Simulation summary

Ru(C2H5)Cp(CO)2* → Ru(CH3CH)Cp(CO)2* + H* on Ru(10-15) precovered with 8.9 CO per nm² (cell cross-section 1.69 nm^2) was studied in harmonic transition-state theory on optB88-vdW//rev-vdW-DF2 (remark: the same calculation in rev-vdW-DF2 missed its lab check on clean surfaces' barriers; any barrier to entering the layer is left out; may be too fast, as any rise to the separated fragments isn't counted), where its log10 of the reaction probability per collision from the gas (300 °C, if the layer doesn't block it) equals 0.0. the reaction SiH3Cl* → SiH3* + Cl* on Si-terminated C54-TiSi2(111) precovered with 10.3 CH3 per nm² (1.36 nm² cell) was studied in harmonic transition-state theory on rev-vdW-DF2 (remark: this method missed its lab check on clean surfaces' barriers; the layer has a lower arrangement that the search missed; the surface itself rearranges; counts from the reactant's rearranged layer; the top may be too high, as its layer is in a higher form than the reactant's; may include a further rebuilding of the surface; the barrier may be too low, as DFT didn't follow the whole path), where its log10 of the reaction probability per collision from the gas (300 °C, if the layer doesn't block it) equals -23.8. Within harmonic transition-state theory on RPBE//rev-vdW-DF2, the reaction (CH3)3CNH2* → CH3C(CH2)(CH3)NH2* + H* on Mo(110) precovered with 1.8 CH2CHCHCH2 per nm² (1.12 nm² cell) (remark: the layer has a lower arrangement that the search missed; any barrier to entering the layer is left out; may be too fast, as any rise to the separated fragments isn't counted) is found to have a log10 of the reaction probability per collision from the gas (300 °C, if the layer doesn't block it) of -12.3. the reaction Co(Me-amd)2* → Co(CH3NC(CH3)NCH2)(Me-amd)* + H* on Co/Si-terminated CoSi(100) precovered with 10.2 H per nm² (1.56 nm² cell, Me-amd: N,N'-dimethylacetamidinate) was studied in harmonic transition-state theory on r2SCAN+rVV10//rev-vdW-DF2 (remark: the same calculation in rev-vdW-DF2 missed its lab check on clean surfaces' barriers; the barrier may be far too high, as the path may not begin at the reactant's lowest pose; any barrier to entering the layer is left out; the slab's lower magnetic state isn't used; may be too fast, as any rise to the separated fragments isn't counted; may be bound too weakly, as this method favours another spin), where its log10 of the reaction probability per collision from the gas (300 °C, if the layer doesn't block it) equals 0.0. the reaction Si2H6* → SiH3SiH2* + H* on Si-terminated CoSi2(111) precovered with 9.9 Cl per nm² (1.12 nm² cell) was studied in harmonic transition-state theory on optB88-vdW//rev-vdW-DF2 (remark: the same calculation in rev-vdW-DF2 missed its lab check on clean surfaces' barriers; the layer has a lower arrangement that the search missed; the surface itself rearranges; the layer rearranges into a higher form than its reference, and a lower one may exist; may include a further rebuilding of the surface; a lower path may have been missed), where its log10 of the reaction probability per collision from the gas (300 °C, if the layer doesn't block it) equals -16.6. Within harmonic transition-state theory on optB88-vdW//rev-vdW-DF2, the elementary step RhCl(PF3)2* → RhCl(PF3)* + PF3* on Rh(111) at an Zn precoverage of 15.9 nm⁻² (cell cross-section 1.57 nm^2) (remark: the same calculation in rev-vdW-DF2 missed its lab check on clean surfaces' barriers; no saddle was found on the path; may be too fast, as any rise to the separated fragments isn't counted) is found to have a log10 of the reaction probability per collision from the gas (300 °C) of 0.0. the reaction CH3OH* → CH3O* + H* on Ir(211) precovered with 1.8 CH2CHCH2 per nm² (1.09 nm² cell) was studied in harmonic transition-state theory on RPBE//rev-vdW-DF2 (remark: any barrier to entering the layer is left out), where its log10 of the reaction probability per collision from the gas (300 °C, if the layer doesn't block it) equals -6.8. Within harmonic transition-state theory on optB88-vdW//rev-vdW-DF2, the reaction Ni(CH2CHCH2)2* → Ni(CH2CHCH2)(CH2CCH2)* + H* on Ni-terminated δ-Ni2Si(100) (b < a < c) with 22.9 Ni per nm² preadsorbed (cell cross-section 1.05 nm^2) (remark: the same calculation in rev-vdW-DF2 missed its lab check on clean surfaces' barriers; the program warned about an electronic state; only an estimate, as no saddle converged; may be too fast, as any rise to the separated fragments isn't counted) is found to have a log10 of the reaction probability per collision from the gas (300 °C) of 0.0. the reaction Al(CH3)2Cl* → Al(CH3)2* + Cl* on Al/Ni-terminated NiAl(110) precovered with 3.2 CH2CHCH2 per nm² (0.94 nm² cell) was studied in harmonic transition-state theory on RPBE//rev-vdW-DF2 (remark: the saddle has no imaginary mode on a rigid slab; may be too fast, as any rise to the separated fragments isn't counted), where its log10 of the reaction probability per collision from the gas (300 °C, if the layer doesn't block it) equals -17.3. the reaction AlH3(N(CH3)3)* → AlH2(N(CH3)3)* + H* on Al/Sc-terminated Al3Sc(111) precovered with 2.5 (MeCp) per nm² (cell cross-section 2.03 nm^2) was studied in harmonic transition-state theory on rev-vdW-DF2 (remark: this method missed its lab check on clean surfaces' barriers; the surface itself rearranges; may include a further rebuilding of the surface; may be too fast, as any rise to the separated fragments isn't counted), where its log10 of the reaction probability per collision from the gas (300 °C, if the layer doesn't block it) equals -0.3. Within harmonic transition-state theory on RPBE//rev-vdW-DF2, dissociation of adsorbed SiHCl3 into SiCl3* and H* on Si-terminated MoSi2(112) (tetragonal phase) bearing 8.1 CO per nm² (cell cross-section 1.24 nm^2) (remark: the layer has a lower arrangement that the search missed; the surface itself rearranges; counts from the reactant's rearranged layer; the top may be too high, as its layer is in a higher form than the reactant's; may include a further rebuilding of the surface; any barrier to entering the layer is left out; only an estimate, as no saddle converged; may be too fast, as any rise to the separated fragments isn't counted) is found to have a log10 of the reaction probability per collision from the gas (300 °C, if the layer doesn't block it) of -12.6. Within harmonic transition-state theory on rev-vdW-DF2, the reaction SiH2Cl2* → SiH2Cl* + Cl* on Si-terminated NiSi2(111) precovered with 8.7 Cl per nm² (1.15 nm² cell) (remark: this method missed its lab check on clean surfaces' barriers; the barrier may be too high, as the path starts above the reactants' lowest state; the surface itself rearranges; the layer rearranges into a higher form than its reference, and a lower one may exist) is found to have a log10 of the reaction probability per collision from the gas (300 °C, if the layer doesn't block it) of -29.3. Within harmonic transition-state theory on rev-vdW-DF2, the reaction SiHCl3* → SiCl3* + H* on Si-terminated tetragonal WSi2(112) precovered with 9.6 CO per nm² (1.24 nm² cell) (remark: this method missed its lab check on clean surfaces' barriers; the layer has a lower arrangement that the search missed; the barrier may be far too high, as the path may not begin at the reactant's lowest pose; the saddle has no imaginary mode on a rigid slab; a structure isn't fully relaxed; the surface itself rearranges; counts from the reactant's rearranged layer; the top may be too high, as its layer is in a higher form than the reactant's; the search may have missed a lower arrangement of the layer; may include a further rebuilding of the surface; the layer is metastable; the saddle is mainly another motion than the bond's breaking; may be too fast, as any rise to the separated fragments isn't counted) is found to have a log10 of the reaction probability per collision from the gas (300 °C, if the layer doesn't block it) of -14.1. the reaction Pt(CH2CHCH2)2* → Pt(CH2CHCH2)* + CH2CHCH2* on Si-terminated PtSi(011) (axes b < a < c) precovered with 3.8 CH2CHCH2 per nm² (cell cross-section 1.58 nm^2) was studied in harmonic transition-state theory on RPBE//rev-vdW-DF2 (remark: the layer rearranges into a higher form than its reference, and a lower one may exist; any barrier to entering the layer is left out; no saddle, and the path may rise further; may be too fast, as any rise to the separated fragments isn't counted), where its log10 of the reaction probability per collision from the gas (300 °C, if the layer doesn't block it) equals -2.9. Within harmonic transition-state theory on optB88-vdW//rev-vdW-DF2, the reaction Al(CH3)3* → Al(CH3)2* + CH3* on Al/Co-terminated CoAl(110) precovered with 6.6 Cl per nm² (0.91 nm² cell) (remark: the same calculation in rev-vdW-DF2 missed its lab check on clean surfaces' barriers; the saddle has no imaginary mode on a rigid slab; the layer rearranges into a higher form than its reference, and a lower one may exist; any barrier to entering the layer is left out; DFT didn't follow the whole path) is found to have a log10 of the reaction probability per collision from the gas (300 °C, if the layer doesn't block it) of -5.2. the reaction SiH4* → SiH3* + H* on Si-terminated TaSi2(10-12) precovered with 3.9 N(CH3)2 per nm² (cell cross-section 1.53 nm^2) was studied in harmonic transition-state theory on RPBE//rev-vdW-DF2 (remark: the layer rearranges into a higher form than its reference, and a lower one may exist), where its log10 of the reaction probability per collision from the gas (300 °C, if the layer doesn't block it) equals -8.9.